Computed values

Task: estimate the transition-state theory on r2SCAN+rVV10 result for the etch step F2(g) → F (on a further Ge and a further Ge) + F (on the site's neighbour Ge), with the surface's Ge-Ge parted (the first reaction of F2 near the Ge-Ge back bond of (*Ge)2(*GeF)GeF) on dimerized Ge(100)-(2×1) with one terminal Ge-F bond per dimer atom (in-plane cell area of 1.28 nm²) (remark: this method missed its lab check on barriers; another bond may react more easily).
Answer: log10 of the rate of passage through the TS in s⁻¹ per free site from the gas-phase reactant at 1 Torr and 600 °C 4.5

Q: What does transition-state theory on RPBE//r2SCAN+rVV10 give for the reaction Al(CH3)3(g) → Al(CH3)2* + CH3* (dissociative adsorption; Al(CH3)2 goes to the Sb atom and CH3 to the In atom) at two bonded surface atoms (bare In and bare Sb) on InSb(110) surface without adsorbates (surface supercell of 1.80 nm²) (remark: r2SCAN+rVV10 missed its lab check on barriers)?
A: The log rate (base 10, s⁻¹ per free site) with the gas at 1 Torr as the initial state, at 300 °C is -5.0, the log rate (base 10, s⁻¹ per free site) with the gas at 1 Torr as the initial state, at 400 °C is -4.2 and the log rate (base 10, s⁻¹ per free site) with the gas at 1 Torr as the initial state, at 500 °C is -3.6.

Task: estimate the transition-state theory on HSE06-D3(BJ)//r2SCAN+rVV10 result for the etch step H2O2(g) → H2O (near the surface, with no covalent bond to it) + O (on a further C and a further H), with the surface's C-H parted (the first reaction of H2O2 near the C-C back bond of (*C)2(*CH)CH) on H-terminated diamond(100)-(2×1) with one H per dimer atom (cell area 1.01 nm²) (remark: r2SCAN+rVV10 missed its lab check on barriers; another bond may react more easily; its electronic state is in doubt).
Answer: lg(r/s⁻¹) per free surface site at 25 °C, starting from the gas at a pressure of 1 Torr -24.6, lg(r/s⁻¹) per free surface site at 250 °C, starting from the gas at a pressure of 1 Torr -12.8, lg(r/s⁻¹) per free surface site at 600 °C, starting from the gas at a pressure of 1 Torr -6.2, log10(k/s⁻¹) from the adsorbed state at 25 °C -17.5 and log10(k/s⁻¹) from the adsorbed state at 250 °C -4.9

Task: estimate the transition-state theory on RPBE//r2SCAN+rVV10 result for the etch step (*Si)3Si• + C2F6(g) → (*Si)3SiF + CF3(CF2)(g) (the dangling bond taking F from C2F6) on Si(111), with one H on each top Si atom (1.15 nm² cell) (remark: r2SCAN+rVV10 missed its lab check on barriers; semilocal DFT tends to lower or remove radicals' barriers).
Answer: log10 of the rate of passage through the TS in s⁻¹ per free site from the gas-phase reactant at 1 Torr and 25 °C -16.0, log10 of the rate of passage through the TS in s⁻¹ per free site from the gas-phase reactant at 1 Torr and 250 °C -8.1 and log10 of the rate of passage through the TS in s⁻¹ per free site from the gas-phase reactant at 1 Torr and 600 °C -3.7

Task: estimate the transition-state theory on rev-vdW-DF2//r2SCAN+rVV10 result for the etch step SOCl2(g) → Cl (on 1 Hf) + SOCl (on 1 Hf and 1 O), with the surface's O-Hf formed, and Hf-O parted (SOCl2 breaking its S-Cl bond) on bare amorphous HfO2 (1.19 nm² cell) (remark: not checked against measurements; one patch of a glass that a learned potential made).
Answer: lg(r/s⁻¹) per free surface site at 600 °C, starting from the gas at a pressure of 1 Torr 4.4, log10(k/s⁻¹) from the adsorbed state at 25 °C 5.8, log10(k/s⁻¹) from the adsorbed state at 250 °C 8.4 and log10(k/s⁻¹) from the adsorbed state at 600 °C 9.9

Q: What does transition-state theory on RPBE//r2SCAN+rVV10 give for the reaction H2O(g) → OH* + H* (dissociative adsorption; OH goes to the Sn atom and H to the Ge atom) at neighbouring atoms of two dimers in one row (bare Ge and bare Sn) on bare Ge(001)-2×1 surface (surface supercell of 2.56 nm²) (remark: r2SCAN+rVV10 missed its lab check on barriers)?
A: The log rate (base 10, s⁻¹ per free site) with the gas at 1 Torr as the initial state, at 300 °C is -3.8, the log rate (base 10, s⁻¹ per free site) with the gas at 1 Torr as the initial state, at 400 °C is -2.9 and the log rate (base 10, s⁻¹ per free site) with the gas at 1 Torr as the initial state, at 500 °C is -2.2.

Q: What does transition-state theory on rev-vdW-DF2//r2SCAN+rVV10 give for the ligand transfer F* + NbCl5 → Cl* + NbFCl4, which hands Cl to the added Zr atom (originally bonded to 6 F) on β-ZrF4(100) with one added ZrF4 unit (cell area 1.54 nm²) (remark: r2SCAN+rVV10 missed its lab check on barriers; a higher saddle may lie on the way; a lower path may exist; the products lie above the transition state)?
A: The lg(r/s⁻¹) per free surface site at 150 °C, starting from the gas at a pressure of 1 Torr is 3.7, the lg(r/s⁻¹) per free surface site at 250 °C, starting from the gas at a pressure of 1 Torr is 2.8, the lg(r/s⁻¹) per free surface site at 350 °C, starting from the gas at a pressure of 1 Torr is 2.3, the log10(k/s⁻¹) from the adsorbed state at 150 °C is 10.2, the log10(k/s⁻¹) from the adsorbed state at 250 °C is 10.7 and the log10(k/s⁻¹) from the adsorbed state at 350 °C is 11.0.

Task: estimate the transition-state theory on RPBE//r2SCAN+rVV10 result for the etch step (*N)2(*NH)SiF + HF(g) → (*N)(*NH)SiF2 + *NH (HF breaking the Si-N back bond (to *N)) on amorphous Si3N4 with 4.3 F and 4.3 NH per nm² (at the Si that starts bonded to F at 1.59, N at 1.69, N at 1.80 and N at 1.84 Å, whose 1.80 Å bond breaks, 1.16 nm² cell) (remark: r2SCAN+rVV10 missed its lab check on barriers; its edge-sharing tetrahedra may be unusually reactive; one patch of a glass that a learned potential made; one site of one small amorphous model; the surface is metastable, as it has a lower form).
Answer: log10 of the rate of passage through the TS in s⁻¹ per free site from the gas-phase reactant at 1 Torr and 25 °C -16.4, log10 of the rate of passage through the TS in s⁻¹ per free site from the gas-phase reactant at 1 Torr and 250 °C -8.5, log10 of the rate of passage through the TS in s⁻¹ per free site from the gas-phase reactant at 1 Torr and 600 °C -4.2, log10(k/s⁻¹) for barrier crossing from the adsorbed state at 25 °C -10.1 and log10(k/s⁻¹) for barrier crossing from the adsorbed state at 250 °C -0.8

Q: What does transition-state theory on r2SCAN+rVV10 give for the reaction O-Ni(C5H5)* + H2O → O-Ni(OH)* + CpH (co-reactant's ligand exchange; following O-H* + NiCp2 → O-Ni(C5H5)* + CpH; the grafted Ni is bonded to one O of the surface) on SiO2(101) surface (α-cristobalite) bearing 4.9 OH/nm² as single silanols (surface supercell of 1.63 nm²) (remark: this method missed its lab check on barriers; a higher saddle may lie on the way; the products lie above the transition state)?
A: The log rate (base 10, s⁻¹ per free site) with the gas at 1 Torr as the initial state, at 100 °C is -2.6, the log rate (base 10, s⁻¹ per free site) with the gas at 1 Torr as the initial state, at 200 °C is -1.7, the log rate (base 10, s⁻¹ per free site) with the gas at 1 Torr as the initial state, at 300 °C is -1.1, the log rate (base 10, s⁻¹ per free site) with the gas at 1 Torr as the initial state, at 400 °C is -0.6, the log10(k/s⁻¹) from the adsorbed state at 100 °C is -1.7 and the log10(k/s⁻¹) from the adsorbed state at 200 °C is 1.3.

Task: estimate the transition-state theory on rev-vdW-DF2//r2SCAN+rVV10 result for the reaction AsH3(g) → AsH2* + H* (dissociative adsorption; AsH2 goes to the Al atom and H to the N atom) at two bonded surface atoms (bare Al and bare N) on clean (10-10)-oriented AlN surface (simulation cell of area 1.23 nm²) (remark: r2SCAN+rVV10 missed its lab check on barriers).
Answer: lg(r/s⁻¹) per vacant site for reaction from the gas phase at 1100 °C and 1 Torr 3.9, lg(r/s⁻¹) per vacant site for reaction from the gas phase at 1350 °C and 1 Torr 4.0, lg(r/s⁻¹) per vacant site for reaction from the gas phase at 1600 °C and 1 Torr 4.1, log10(k/s⁻¹) from the adsorbed state at 1100 °C 11.2, log10(k/s⁻¹) from the adsorbed state at 1350 °C 11.7 and log10(k/s⁻¹) from the adsorbed state at 1600 °C 12.0

Task: estimate the transition-state theory on RPBE//r2SCAN+rVV10 result for the reaction H2 → H* + H* (dissociative adsorption) on clean silver (111) surface (surface supercell of 1.15 nm²) (remark: r2SCAN+rVV10 missed its lab check on barriers).
Answer: log rate (base 10, s⁻¹ per free site) with the gas at 1 Torr as the initial state, at 100 °C -14.2, log rate (base 10, s⁻¹ per free site) with the gas at 1 Torr as the initial state, at 200 °C -10.3, log rate (base 10, s⁻¹ per free site) with the gas at 1 Torr as the initial state, at 300 °C -7.8 and log rate (base 10, s⁻¹ per free site) with the gas at 1 Torr as the initial state, at 400 °C -5.9

Q: What does transition-state theory on HSE06-D3(BJ)//r2SCAN+rVV10 give for the reaction Sb(CH3)3(g) → Sb(CH3)2* + CH3* (dissociative adsorption; Sb(CH3)2 goes to the As atom and CH3 to the In atom) at two bonded surface atoms (bare In and bare As) on InAs(110) surface without adsorbates (surface supercell of 1.57 nm²) (remark: r2SCAN+rVV10 missed its lab check on barriers; a higher saddle may lie on the way)?
A: The log rate (base 10, s⁻¹ per free site) with the gas at 1 Torr as the initial state, at 400 °C is -5.7, the log rate (base 10, s⁻¹ per free site) with the gas at 1 Torr as the initial state, at 550 °C is -4.5, the log rate (base 10, s⁻¹ per free site) with the gas at 1 Torr as the initial state, at 700 °C is -3.6, the log10(k/s⁻¹) from the adsorbed state at 400 °C is -2.6, the log10(k/s⁻¹) from the adsorbed state at 550 °C is 0.2 and the log10(k/s⁻¹) from the adsorbed state at 700 °C is 2.2.

Task: estimate the transition-state theory on HSE06-D3(BJ)//r2SCAN+rVV10 result for the etch step CH2F2(g) → CH2F (on 1 Ge) + F (on 1 Si) (CH2F2 breaking its C-F bond) on bare Si0.5Ge0.5(100), with buckled dimers (p(2×2)) (1.22 nm² cell) (remark: not checked against measurements; one random arrangement of the alloy).
Answer: log10 of the rate of passage through the TS in s⁻¹ per free site from the gas-phase reactant at 1 Torr and 25 °C -2.4, log10 of the rate of passage through the TS in s⁻¹ per free site from the gas-phase reactant at 1 Torr and 250 °C -0.7, log10 of the rate of passage through the TS in s⁻¹ per free site from the gas-phase reactant at 1 Torr and 600 °C 0.4, log10(k/s⁻¹) for barrier crossing from the adsorbed state at 25 °C 4.1, log10(k/s⁻¹) for barrier crossing from the adsorbed state at 250 °C 7.2 and log10(k/s⁻¹) for barrier crossing from the adsorbed state at 600 °C 8.9

Task: estimate the transition-state theory on RPBE//r2SCAN+rVV10 result for the reaction NH3(g) + H* → NH2* + H2(g) (exchange with a surface group; the two bonds swap partners) at a surface Si atom on H-covered 3C-SiC(001)(2×1) (surface supercell of 1.52 nm²) (remark: not checked against measurements).
Answer: log rate (base 10, s⁻¹ per free site) with the gas at 1 Torr as the initial state, at 1100 °C -4.9, log rate (base 10, s⁻¹ per free site) with the gas at 1 Torr as the initial state, at 1350 °C -3.7 and log rate (base 10, s⁻¹ per free site) with the gas at 1 Torr as the initial state, at 1600 °C -2.9

Task: estimate the transition-state theory on rev-vdW-DF2//r2SCAN+rVV10 result for the reaction PH3(g) → PH2* + H* (dissociative adsorption; PH2 goes to the Ga atom and H to the P atom) at two bonded surface atoms (bare Ga and bare P) on GaAs(110) surface without adsorbates (surface supercell of 1.35 nm²) (remark: r2SCAN+rVV10 missed its lab check on barriers).
Answer: log rate (base 10, s⁻¹ per free site) with the gas at 1 Torr as the initial state, at 400 °C -1.3, log rate (base 10, s⁻¹ per free site) with the gas at 1 Torr as the initial state, at 550 °C -0.5, log rate (base 10, s⁻¹ per free site) with the gas at 1 Torr as the initial state, at 700 °C 0.0, log10(k/s⁻¹) from the adsorbed state at 400 °C 4.3, log10(k/s⁻¹) from the adsorbed state at 550 °C 5.8 and log10(k/s⁻¹) from the adsorbed state at 700 °C 6.8

Q: What does transition-state theory on RPBE//r2SCAN+rVV10 give for the ligand transfer O* + POCl3 → O-POCl2* + Cl*, which hands Cl to a top Mg atom (originally bonded to 5 O) on unpassivated MgO(100) surface (cell area 1.41 nm²) (remark: not checked against measurements; a lower path may exist)?
A: The lg(r/s⁻¹) per free surface site at 150 °C, starting from the gas at a pressure of 1 Torr is -8.5, the lg(r/s⁻¹) per free surface site at 250 °C, starting from the gas at a pressure of 1 Torr is -6.7 and the lg(r/s⁻¹) per free surface site at 350 °C, starting from the gas at a pressure of 1 Torr is -5.5.

Q: What does transition-state theory on r2SCAN+rVV10 give for the reaction Zn(C2H5)2(g) + H* → ZnC2H5* + C2H6(g) (exchange with a surface group; the molecule's C atom bonds to the surface group's H atom, and the rest of the molecule stays on the surface) at a surface N atom on H-covered GaN(000-1) (H on three top atoms in four, 1.05 nm² cell) (remark: not checked against measurements)?
A: The log rate (base 10, s⁻¹ per free site) with the gas at 1 Torr as the initial state, at 700 °C is 1.2, the log rate (base 10, s⁻¹ per free site) with the gas at 1 Torr as the initial state, at 900 °C is 1.1, the log rate (base 10, s⁻¹ per free site) with the gas at 1 Torr as the initial state, at 1100 °C is 1.1, the log10(k/s⁻¹) from the adsorbed state at 700 °C is 7.3, the log10(k/s⁻¹) from the adsorbed state at 900 °C is 8.1 and the log10(k/s⁻¹) from the adsorbed state at 1100 °C is 8.8.

Q: What does transition-state theory on rev-vdW-DF2//r2SCAN+rVV10 give for the etch step (*NH)2(*O)Si(OH) + H2O(g) → (*NH)2Si(OH)2 + *OH (H2O breaking the Si-O back bond) on amorphous Si2N2O with NH2, OH and NH surface densities of 1.7, 3.4 and 3.4 nm⁻², respectively (Si site, starting coordination 2 O (1.62, 1.66 Å) + 2 N (1.70, 1.73 Å), rupture of the 1.66 Å bond, lateral cell area 1.18 nm²) (remark: r2SCAN+rVV10 missed its lab check on barriers; a lower path may exist; its edge-sharing tetrahedra may be unusually reactive; one patch of a glass that a learned potential made; one site of one small amorphous model; the surface is metastable, as it has a lower form)?
A: The log10 of the rate of passage through the TS in s⁻¹ per free site from the gas-phase reactant at 1 Torr and 25 °C is -21.8, the log10 of the rate of passage through the TS in s⁻¹ per free site from the gas-phase reactant at 1 Torr and 250 °C is -11.5, the log10 of the rate of passage through the TS in s⁻¹ per free site from the gas-phase reactant at 1 Torr and 600 °C is -5.8, the log10(k/s⁻¹) for barrier crossing from the adsorbed state at 25 °C is -21.7, the log10(k/s⁻¹) for barrier crossing from the adsorbed state at 250 °C is -6.9 and the log10(k/s⁻¹) for barrier crossing from the adsorbed state at 600 °C is 0.9.

Q: What does transition-state theory on ωB97M-V//r2SCAN+rVV10 give for the reaction OH* + N2H4 → NHNH2* + H2O (surface group's replacement) on hydroxylated In2O3 (bixbyite) (111), 3.4 bridging OH/nm^2 (surface supercell of 1.78 nm²) (remark: not checked against measurements; the barrier may be largely the molecule's release from another site; the products lie above the transition state)?
A: The log rate (base 10, s⁻¹ per free site) with the gas at 1 Torr as the initial state, at 400 °C is 4.9, the log10(k/s⁻¹) from the adsorbed state at 100 °C is 2.1, the log10(k/s⁻¹) from the adsorbed state at 200 °C is 4.5, the log10(k/s⁻¹) from the adsorbed state at 300 °C is 6.1 and the log10(k/s⁻¹) from the adsorbed state at 400 °C is 7.2.

Q: What does transition-state theory on HSE06-D3(BJ)//r2SCAN+rVV10 give for the ligand transfer F* + SnCl4 → Cl* + SnFCl3, which hands Cl to a top Hf atom (originally bonded to 6 F) on HfF4(100) (1.52 nm² cell) (remark: r2SCAN+rVV10 missed its lab check on barriers; a higher saddle may lie on the way; the products lie above the transition state)?
A: The lg(r/s⁻¹) per free surface site at 150 °C, starting from the gas at a pressure of 1 Torr is 2.0, the lg(r/s⁻¹) per free surface site at 250 °C, starting from the gas at a pressure of 1 Torr is 1.6, the lg(r/s⁻¹) per free surface site at 350 °C, starting from the gas at a pressure of 1 Torr is 1.3, the log10(k/s⁻¹) from the adsorbed state at 150 °C is 6.5, the log10(k/s⁻¹) from the adsorbed state at 250 °C is 7.5 and the log10(k/s⁻¹) from the adsorbed state at 350 °C is 8.3.

Q: What does transition-state theory on ωB97M-V//r2SCAN+rVV10 give for the ligand transfer F* + SnCl4 → Cl* + SnFCl3, which hands Cl to the added Al atom (originally bonded to 5 F) on alpha-AlF3 (01-12) slab with one surplus AlF3 formula unit on the surface (cell area 1.92 nm²) (remark: r2SCAN+rVV10 missed its lab check on barriers; a lower path may exist; the products lie above the transition state)?
A: The lg(r/s⁻¹) per free surface site at 350 °C, starting from the gas at a pressure of 1 Torr is -3.3, the log10(k/s⁻¹) from the adsorbed state at 150 °C is -8.7, the log10(k/s⁻¹) from the adsorbed state at 250 °C is -4.4 and the log10(k/s⁻¹) from the adsorbed state at 350 °C is -1.6.

Task: estimate the transition-state theory on r2SCAN+rVV10 result for the ligand transfer F* + BCl3 → Cl* + BFCl2, which hands Cl to a top Zr atom (originally bonded to 5 F and 3 O; already with 1 Cl in place of as many F) on fluorinated monoclinic ZrO2(-111), with 18.0 F per nm² (1.33 nm² cell) (remark: this method missed its lab check on barriers; a lower path may exist; a surface atom is also pulled from its site; the starting surface has a lower form; the surface is metastable, as it has a lower form).
Answer: lg(r/s⁻¹) per free surface site at 150 °C, starting from the gas at a pressure of 1 Torr -6.0, lg(r/s⁻¹) per free surface site at 250 °C, starting from the gas at a pressure of 1 Torr -4.7, lg(r/s⁻¹) per free surface site at 350 °C, starting from the gas at a pressure of 1 Torr -3.8, log10(k/s⁻¹) from the adsorbed state at 150 °C 0.2, log10(k/s⁻¹) from the adsorbed state at 250 °C 2.3 and log10(k/s⁻¹) from the adsorbed state at 350 °C 3.7

Task: estimate the transition-state theory on r2SCAN+rVV10 result for the reaction H2S(g) → SH* + H* (dissociative adsorption; SH goes to the Al atom and H to the As atom) at two bonded surface atoms (bare Al and bare As) on clean (110)-oriented AlAs surface (simulation cell of area 1.36 nm²) (remark: this method missed its lab check on barriers).
Answer: lg(r/s⁻¹) per vacant site for reaction from the gas phase at 400 °C and 1 Torr 4.1, lg(r/s⁻¹) per vacant site for reaction from the gas phase at 550 °C and 1 Torr 3.9, lg(r/s⁻¹) per vacant site for reaction from the gas phase at 700 °C and 1 Torr 3.8, log10(k/s⁻¹) from the adsorbed state at 400 °C 7.2, log10(k/s⁻¹) from the adsorbed state at 550 °C 8.3 and log10(k/s⁻¹) from the adsorbed state at 700 °C 9.1